Computed values

## bare Ru(0001), reaction HfCpCl3 → C5H4Cl3Hf* + H* (by C-H scission; HfCpCl3 = trichloro(cyclopentadienyl)hafnium) at a full inhibitor layer of (dimethylamino)trimethylsilane (bound by SiMe3(NMe2) → SiC5H14N* + ½ H2; 1.9 per nm²), 1.57 nm² cell
r2SCAN+rVV10 results
remark: the inhibitors move aside, over an unknown barrier
atoms-in-molecules (AIM) charge of the reacting Ru atom at the transition state: 0.08 e
atoms-in-molecules (AIM) charge of the reacting C atom at the transition state: -0.35 e
atoms-in-molecules (AIM) charge of the reacting H atom at the transition state: -0.04 e